Simulation summary

DFT (PBEsol) predicts that the (0001) facet of corundum V2O3 (slab thickness = 7.1 Å) has a largest spin moment on one atom of 1.275 μB.